crystal	symmetry	theory	clamped-ion permittivity ε∞ computed with the r2SCAN functional
KO6VW	Pna2_1, No. 33	DFT (r2SCAN)	4.53
Cl6RbV	C2/c, No. 15	DFT (r2SCAN)	5.46
KMoO6V	R3m, No. 160	DFT (r2SCAN)	5.12
Cl2Cs2F2Pb	I4/mmm, No. 139	DFT (r2SCAN)	2.86
ordered LiGa1.5Al0.5AsTe2	P-4m2, No. 115	DFT (r2SCAN)	7.58
O4SeTi	Pna2_1, No. 33	DFT (r2SCAN)	5.24
B11Be3Na9O24	R3, No. 146	DFT (r2SCAN)	2.26
HgO6V2	Cmce, No. 64	DFT (r2SCAN)	4.77
AlIrSi	Aea2, No. 41	DFT (r2SCAN)	17.97
CdIn2SnP4	I-4	DFT (r2SCAN)	10.35
ordered In0.4Al0.6Sb	C222_1, No. 20	DFT (r2SCAN)	11.57
Li2BeSe2	Ibam	DFT (r2SCAN)	4.99
ordered Ge0.75Si0.25S2	I-4, No. 82	DFT (r2SCAN)	5.12
AsS2W	P3, No. 143	DFT (r2SCAN)	10.02
Ag3Sn5P6	I-43m	DFT (r2SCAN)	15.53
Bi2O7Ti2	I-42d, No. 122	DFT (r2SCAN)	6.86
Cd2ClP	I-42d, No. 122	DFT (r2SCAN)	5.63
NbO3Y	Pca2_1, No. 29	DFT (r2SCAN)	6.94
CaAlON	P3m1	DFT (r2SCAN)	4.06
BiGaO3	Cm, No. 8	DFT (r2SCAN)	5.07
MgHfSb2O8	Immm	DFT (r2SCAN)	3.92
BrClGe	R3m, No. 160	DFT (r2SCAN)	4.75
CsCu3Se2	C2/m, No. 12	DFT (r2SCAN)	8.03
LiO3V	R-3, No. 148	DFT (r2SCAN)	5.05